DFT results

compound & system & method & calculated E$_g$ (direct) [eV] \\
\hline
cesium hexaiodostannate(IV) double perovskite & (1 1 1) face, 13.3 Å film & PBEsol+D3 & 0.180 \\